oxygen vacancy near the a-SiO2/a-InGaZnO4 interface, layer: amorphous InGaZnO4, distance from interface 1: 4.2 Å, bonded atoms: 1 Ga + 2 In, Fermi level: VBM of a-InGaZnO4, reference: O2 molecules; HISS (remark: one site in one model; a nearby site is lower; a lower state of another sort isn't counted; a lower structure may be missing; not checked against measurements); E^f (q = +2) -2.50 eV
a parallel bilayer of MoS2 sliding from AbA BcB to AbA CaC stacking, at +4% biaxial strain, sites lettered from the bottom, anions in capitals; optB86b-vdW (remark: not checked against measurements); lattice const. (fixed to the 1L value at this strain) 3.288 Å; change in the electrostatic potential step (top vacuum minus bottom vacuum) 143.5 mV; switchable P_2D (half the absolute change in vertical dipole per area) 0.635 pC/m; monolayer 2D elastic constant C11 103.7 N/m; monolayer 2D elastic constant C12 25.3 N/m
4H-SiC [P63mc], vacancy on the C sublattice adjacent to substitutional Mg on the Si site (V(C)–Mg(Si)), 4H polytype, charge +1, spin 1/2, on the hexagonal site of Si and the quasi-cubic site of C, about C1 symmetry, nucleus: Mg with 3 C at 2.08 to 2.21 Å, part of the defect, 2.21 Å from the atom with the most spin; DD-PBE0 on HSE06 geometries; e²qQ/h for ²⁵Mg -18.0 MHz; N↑ − N↓ in the atom's Voronoi cell 0.054 electrons
w-Al0.67Sc0.33N with 6.25% Ti and 2.08% compensating vacancies on the cation sublattice, zero external stress, random alloy modelled by one Al28Sc16Ti3N48 SQS; DFT-r2SCAN (remark: the same calculation in r2SCAN+rVV10 missed its lab check); k_t² 24.0 %
N on O's site in amorphous InGaZnO4, charge -1, as a nitride ion, with N bonded to Zn at 1.97 Å, In at 2.09 Å, In at 2.17 Å, In at 2.23 Å; DFT-r2SCAN (remark: a learned potential made the glass); ω_max of the defect (harmonic, host fixed) 646 cm-1; Bader charge q_Bader of that N -1.52 e
SiO2 on the basal planes of 4H-SiC, O atom (bonded to 1 C at 1.45 Å and 1 Si at 1.69 Å with an angle of 118°; 4.1 Å from the defect's centre; 0.5 Å into the amorphous SiO2 from the interface at the C face (000-1) of 4H-SiC) at an O vacancy (charge +2; 1.7 Å into the amorphous SiO2 from the interface at the C face (000-1) of 4H-SiC) in a stack; PBEsol ΔSCF on HSE06 geometries (remark: atoms' shifts narrowly missed their lab check; one small model of the interface); ΔBE (O 1s, same atom, with defect minus without) 0.87 eV; O 1s initial-state shift referenced to the same atom without the defect 0.88 eV; final-state contribution to the O 1s core-level shift relative to the same atom without the defect -0.01 eV
W in place of Ti at the 180° domain wall on (100) in tetragonal PbTiO3, with a and b clamped to SrTiO3, charge +2, defect at (0.5, 0.5, 0.5) of the non-polar parent's cell, one defect per 65 Å² of wall; r2SCAN on r2SCAN+rVV10 geometries (remark: not checked against measurements; uncorrected for its images' field, which can attract the wall); trapping energy of the defect at the domain wall, positive if attractive 0.039 eV; magnitude of the energy change of the defect from one domain to the other 0.001 eV
diamond cubic Si [Fd-3m], substitutional Ta (Ta(Si)), charge 0, spin 1/2, about D2d symmetry, nucleus: Si with 4 Si at 2.35 to 2.36 Å, 7.71 Å from the atom with the most spin, mean of 8 alike; PBEsol on HSE06 geometries; N↑ − N↓ in the atom's Voronoi cell 0.002 electrons
intermediate of the gas-phase ligand exchange Mo(CH2CHCH2)Cp(CO)2 + AlCl3 → MoCpCl(CO)2 + Al(CH2CHCH2)Cl2, singlet, both breaking and forming bonds present; r2SCAN-D4//ωB97X-D3(BJ) (remark: not checked against measurements); ΔH_298 with respect to the isolated reactants -29.5 kJ/mol
amorphous SiO2 with 4.1 OH per nm², reaction O-H* + SiH(NMe2)3 → O-SiH(NMe2)2* + HNMe2 (SiH(NMe2)3 = tris(dimethylamino)silane) at a full inhibitor layer of (dimethylamino)trimethylsilane (bound by SiMe3(NMe2) + H* → SiC3H9* + C2H7N; 2.8 per nm²), less one molecule per cell,, 1.45 nm² cell, gas at 10 Pa; transition-state theory on rev-vdW-DF2//r2SCAN+rVV10 (remark: not checked against measurements; a higher saddle may lie on the way; an unconfirmed saddle; one patch of a glass that a learned potential made; the by-product is still bonded; the slab has a lower form; with estimated vibrations); log10 of the net rate per site in s⁻¹ at 150 °C, for this reaction in the absence of competing ones -7.8; log10 of the net rate per site in s⁻¹ at 250 °C, for this reaction in the absence of competing ones -6.9; log10 of the net rate per site in s⁻¹ at 350 °C, for this reaction in the absence of competing ones -6.3
cation-codoped polar orthorhombic HfO2 containing Y (12.5% of cation sites) and Nb (12.5% of cation sites), zero external stress, random alloy modelled by one Hf24Y4Nb4O64 SQS; r2SCAN+rVV10; average low-frequency dielectric constant at constant strain 23.6; static dielectric constant along the long a axis at fixed strain 20.7; constant-strain static dielectric constant, b-axis component 25.7; clamped static relative permittivity along the polar axis c 24.5
Si at the coincidence interface of Cu(111) with bcc Ta(110), one solute atom per 0.78 nm², matched at 14:10 surface cells, rotated by 10.2°, Ta strained by 3.1% and -2.7%; DFT-r2SCAN (remark: not checked against measurements; an idealized interface, with no sites tried inside the Ta; the conductor would break within itself first); surface segregation energy of the solute at the Ta fracture surface relative to a substitutional site in bulk Cu (negative = favorable) -0.41 eV
Nb on the Ti site at the 180° ferroelectric domain wall on the (100) plane in tetragonal PbTiO3, coherently strained on SrTiO3, defect in the +1 charge state at (0.5, 0.5, 0.5) of the non-polar reference cell, areal defect density on the wall 1/145 Å⁻², flat-wall migration; r2SCAN+rVV10 (remark: not checked against measurements; uncorrected for its images' field, which can attract the wall); barrier to the wall stepping through the defect in the more favourable direction 0.733 eV; activation energy for the domain wall to step through the defect (harder direction) 0.733 eV; largest overall uphill energy for the domain wall to get past the defect, easier of the two directions 0.787 eV; ΔE_barrier for the DW to pass the defect, overall, harder direction 0.787 eV
zinc-blende GaN doped with 12.5% Be on the cation sublattice and compensated by 4.17% vacancies on the N sublattice, zero external stress, random alloy modelled by one Ga42Be6N46 SQS; DFT-PBEsol (remark: not checked against measurements); energy referenced to the wurtzite polymorph 32.5 meV per formula unit
gas-phase dissociation i-C3F7CN⁻ (much stretched) → (CF3)2CCN⁻ + F, parent molecule: heptafluoroisobutyronitrile; ωB97M-V//ωB97X-D3(BJ) (remark: not checked against measurements); energy of dissociation at 0 K 1.76 eV
beta-Ga2O3 [C2/m], N on O's site next to a vacancy of O, in its lowest form at each charge; DFT-HSE06 (remark: not checked against measurements); relaxation volume in charge state -1 with the Fermi level at the valence band maximum 1.0 Å3; defect relaxation volume in charge state -1 at EF = E_CBM -6.4 Å3; change in formation energy per unit tensile biaxial strain in the (001) plane for charge state -1 with the Fermi level at the valence band maximum 22 meV/%; strain derivative of the defect formation energy under uniaxial tension along [100], charge state -1, Fermi level at the VBM -70 meV/%